DFT results

non-crystalline InGaZnO$_4$, O atom (bonded to 1 Ga and 2 Zn; 3.55 Å from the defect) at an O vacancy (charge +2; the missing O was bonded to 1 In, 1 Ga and 1 Zn; nearest metals In at 2.1 Å, Zn at 2.2 Å, Ga at 2.4 Å, Zn at 2.9 Å and Zn at 3.0 Å) by HSE06 on r²SCAN geometries (remark: such values missed their lab check; a learned potential made the glass) -> C_Q (e²qQ/h) of ¹⁷O 4.64 MHz